Computed values

| compound | case | method | remark | ΔEf with respect to the bulk rutile (P42/mnm) phase and free HCl and H2O at 0 K [meV per cation] |
|---|---|---|---|---|
| a free-standing (110) film of 4 cation layers cut from rutile (P42/mnm) TiO2 | 2×1 cell, with 1 × (O replaced by 2 Cl) on each face per 38 Å² cell | r2SCAN on r2SCAN+rVV10 geometries | not checked against measurements; these methods wrongly put other TiO2 phases below rutile | 96.8 |